DFT results

hybrid DFT (HSE06) gives CuPtGaO4 (space group No. 74) a theoretical electronic band gap of 1.4 eV.

hybrid DFT (HSE06) gives Gd4Si3S12 (space group No. 161) a theoretical electronic band gap of 3.1 eV.

hybrid DFT (HSE06) gives TlWF6 (space group P-1) a theoretical electronic band gap of 2.0 eV.

DFT (r2SCAN) predicts that Li6MgBr2Cl6 (space group No. 225) has a theoretical electronic band gap of 6.6 eV.

DFT (r2SCAN) predicts that La7Rh4Pd (space group Cm) has a theoretical electronic band gap of 0.0 eV.

hybrid DFT (HSE06) predicts that KScCl2F2 (space group No. 123) has a theoretical electronic band gap of 6.1 eV.

hybrid DFT (HSE06) gives Rb3CaV2O8 (space group No. 12) a theoretical electronic band gap of 2.3 eV.

hybrid DFT (HSE06) predicts that Pt9Zn2Sn (space group No. 123) has a theoretical electronic band gap of 0.0 eV.